With GGA-PBEsol, we obtain for W3NbMo2Pt2 in #24 an average distance from Nb to its 12 nearest neighbors of 2.808 Å.
Calculations on TaNb3Ir8 in P1 with r²SCAN yield an average distance from Nb to its 12 nearest neighbors of 2.810 Å.
With GGA-PBEsol, we obtain for TaNbW2Co12 in #42 an average distance from Nb to its 12 nearest neighbors of 2.552 Å.
With r²SCAN, we obtain for Hf3Nb3Pd4Al6 in Amm2 an average distance from Nb to its 12 nearest neighbors of 2.901 Å.
With GGA-PBEsol, we obtain for TiNb5Co16Al2 in Fmmm an average distance from Nb to its 12 nearest neighbors of 2.568 Å.